DFT results

r2SCAN+rVV10 run on Ir(001) on InTaO4(010) (wolframite structure) finished: separation between the metal and substrate slabs = 2.00 Å
r2SCAN+rVV10 run on Ag(111) on In2O3(11−20) (corundum structure) finished: separation between the metal and substrate slabs = 1.99 Å
r2SCAN+rVV10 run on Os (0001) bonded to baddeleyite-type HfO2 (−111) finished: separation between the metal and substrate slabs = 1.59 Å
r2SCAN+rVV10 run on Au(001) on TiO2(110) (rutile structure) finished: separation between the metal and substrate slabs = 1.93 Å
r2SCAN+rVV10 run on Ir (111) bonded to PbO (001) finished: separation between the metal and substrate slabs = 2.56 Å
r2SCAN+rVV10 run on Pt(001) on LaInO3(100) (orthorhombic perovskite structure) finished: separation between the metal and substrate slabs = 1.88 Å
r2SCAN+rVV10 run on CuPd (110) bonded to S-ended Ti2SC (0001) finished: separation between the metal and substrate slabs = 2.06 Å
r2SCAN+rVV10 run on Ag (111) bonded to LiF (110) finished: separation between the metal and substrate slabs = 2.65 Å